crystal & symmetry & case & theory & DOS near E$_F$ (about ±0.4 eV) [states/eV per atom] & E$_{strain}$ [meV/atom] & mean in-plane normal stress in the tension-positive convention [GPa] \\
\hline
Ti$_3$NbCo$_{12}$ & Cmmm & biaxial ε$_∥$ = -1.5%, (010) plane & PBEsol & 1.228 & 8.338 & -7.868 \\